DFT results

DFT (PBEsol) gives Ga-site K (KGa) in wurtzite GaN (q = -2) a K-N bond length (3 nearest N atoms) of 2.36 Å, a harmonic potassium–nitrogen stretch constant for the 3 closest nitrogen atoms of 6.3 eV/Å², an interatomic distance r(K–N) to the 4th closest N atom of 2.40 Å and a spring constant along the line from potassium to the 4th closest nitrogen atom of 5.7 eV/Å².
DFT (PBEsol) gives random substitution of silicon by phosphorus in NiSi2 (space group Fm-3m) (concentration 18% on the silicon sublattice, 12.1 per 100 sites overall) an electronic density of states at the Fermi energy, N(E_F) of 0.33 states/(eV atom).
DFT (r2SCAN) predicts that a pair of substitutional Al and Ti atoms on the Cu sublattice of Cu (space group Fm-3m) (4.41 Å pair in a 108-site cell, parent sites 4.37 Å apart, 2 host atoms common to both first shells) has a d_min(Ti-Cu) of 2.56 Å and a Ti off-site displacement of 0.02 Å.
transition-state theory on HSE06-D3(BJ)//r2SCAN+rVV10 predicts that the reaction O-GaMe2* + H → O-GaMe(CH2)* + H2 (hydrogen abstraction by a radical; following O-H* + GaMe3 → O-GaMe2* + CH4; the grafted Ga is bonded to one O and one OH of the surface) on α-cristobalite SiO2(101) with a single-silanol density of 4.9 nm⁻² (A_cell = 1.63 nm²) (remark: not checked against measurements) has a log_10 r for barrier crossing from the gas phase (r in s⁻¹ per unoccupied site, p = 1 Torr, T = 100 °C) of 1.4, a log_10 r for barrier crossing from the gas phase (r in s⁻¹ per unoccupied site, p = 1 Torr, T = 200 °C) of 2.2, a log_10 r for barrier crossing from the gas phase (r in s⁻¹ per unoccupied site, p = 1 Torr, T = 300 °C) of 2.8 and a log_10 r for barrier crossing from the gas phase (r in s⁻¹ per unoccupied site, p = 1 Torr, T = 400 °C) of 3.1.
HSE06 on r2SCAN geometries predicts that an O atom (bonded to 1 In, 1 Ga and 1 Zn; 2.96 Å from the defect) at an O vacancy holding one H (charge -1; as H on metal; the missing O was bonded to 2 Ga and 1 Zn; nearest metals Ga at 1.6 Å, Zn at 2.0 Å, In at 3.0 Å, Zn at 3.2 Å and Zn at 3.4 Å) in a-InGaZnO (In:Ga:Zn = 1:1:2) (remark: such values missed their lab check; a learned potential made the glass; it may ionize in a larger cell; metals trap two of the electrons, and in HSE06 such forms are almost never as stable as charge +1; includes a lasting rearrangement of the glass) has a ¹⁷O quadrupolar coupling constant C_Q of 5.14 MHz.
PW6B95-D3(BJ)//ωB97X-D3(BJ) gives a ligand-transfer intermediate in the gas-phase reaction IrF6 + BCl3 → IrClF5 + BCl2F (quartet, whose only reacting bonds are the old Ir-F and the new B-F) (remark: not checked against measurements; strong spin-orbit coupling is left out) an enthalpy relative to the separated reactants at 298 K of 26.6 kJ/mol.
r2SCAN+rVV10 predicts that tetragonal P42/nmc ZrO2 with Ca substituting 6.25% of the cation sites and charge-compensating vacancies on 3.12% of the O sites (in-plane lattice fixed to the polar phase's (111) plane at +2% biaxial strain, most stable orientation of this phase, one Zr30Ca2O62 special quasirandom structure) (remark: not checked against measurements; the tetragonal cell is distorted, and is tetragonal only on average) has a ⟨ε_∞⟩ of 4.92.
HSE06-D3(BJ)//r2SCAN+rVV10 gives an inhibitor layer of butylamine (bound by BuNH2 + OH* → C4H10N* + H2O) on amorphous Al2O3 with 7.2 OH per 100 Å² of surface (in-plane cell area 1.11 nm²) (remark: r2SCAN+rVV10 missed its lab check on layers' densities and losses; one patch of a glass that a learned potential made; some protons have moved; the full layer is unfavourable at 200 °C and 100 Pa; the slab has a lower form) a θ_sat, until sites run out or further molecules gain over 0.5 eV less than the first of 3.6 molecules per nm².
r2SCAN on r2SCAN+rVV10 geometries gives a surface Co atom (bonded to 7 Si, and to Si of the adsorbate; 0.5 Å below the adsorbate-free surface's top heavy atom) beside intact adsorbed SiCl2 on pristine CoSi2(111) terminated by a complete Si–Co–Si triple layer (at a coverage of 0.91/nm²) a ground-state q_Bader(Co) of -1.11 e and a Bader charge on core-ionised Co, counting the hole's positive charge of -0.81 e.
DFT (r2SCAN) predicts that Re on Al's site in Al6Re (space group Cmcm) (site of multiplicity 8 and symmetry m..) has a relaxation volume V_rel calculated with a supercell of 112 lattice sites of -2.6 Å³.
r2SCAN on HSE06 geometries predicts that a P self-interstitial (P(i)) in zinc-blende GaP (space group F-43m) (charge 0, spin 1/2, about Cs symmetry, nucleus: P with 1 P at 2.10 Å and 1 Ga at 2.24 Å, part of the defect and with the most spin) (remark: the isotropic part lacks core polarization) has an A_iso(³¹P) of 134 MHz and an axial hyperfine parameter b of phosphorus-31 (with A∥ = a + 2b) of 191 MHz.
PBE0-D3(BJ)//ωB97X-D3(BJ) predicts that the gas-phase ion-pair formation e⁻ + Si(NC4H8) → Si⁻ + NC4H8⁺ (rearranged) + e⁻ (ligand: pyrrolidino) (remark: not checked against measurements) has a 0 K thermochemical limit for the reaction of 7.65 eV.
HSE06 + Boltzmann transport with a constant mean free path predicts that ZrPtGa (space group P-62c) (crystal structure from r2SCAN) (remark: not checked against measurements) has an orbital magnetoresistance with the field perpendicular to the current (three-axis average, field × mean free path = 100 T nm) of 1.7 %, an orbital magnetoresistance with the field perpendicular to the current (three-axis average, field × mean free path = 1000 T nm) of 57 %, a three-axis-averaged longitudinal orbital magnetoresistance at Bλ = 100 T·nm of 0.58 % and a three-axis-averaged longitudinal orbital magnetoresistance at Bλ = 1000 T·nm of 15 %.
r2SCAN+rVV10//rev-vdW-DF2 gives the reaction MoCp(CO)2(NO)* + H* → Mo(CO)2(NO)* + CpH* on Mo(321) (remark: this method puts whole depositions too far uphill) a reaction energy E_rxn, non-interacting separate adsorbates of 0.24 eV.
r2SCAN+rVV10 gives a free-standing (001) slab of antipolar orthorhombic (Pbca) Hf0.5Zr0.5O2 with 6 cation layers (bare slab biaxially strained by +1.5%, Hf and Zr on alternating cation planes, indices based on a 10.0 × 5.2 × 5.1 Å unit cell) (remark: not checked against measurements) an effective CN in cation plane 1, numbered from the surface inward and averaged over both faces of 5.0, an effective CN in cation plane 2, numbered from the surface inward and averaged over both faces of 6.6 and an effective CN in cation plane 3, numbered from the surface inward and averaged over both faces of 6.7.
r2SCAN+rVV10 gives a slab model of the orthorhombic Pca21 HfO2 (101) surface (free-standing, 6 cation layers) (polar axis along c, clean surfaces) (remark: not checked against measurements; it may have no barrier to the lower form; only metastable; the k-mesh can miss a band edge) an ionization potential of the positively poled surface of 4.45 eV, an E_vac − E_VBM at the negative polar surface of 6.53 eV, an electron affinity (positive polarization face) of 1.61 eV, an electron affinity χ of the negatively poled surface of 3.70 eV and a calculated VBM–CBM gap (counting any surface states) of 2.83 eV.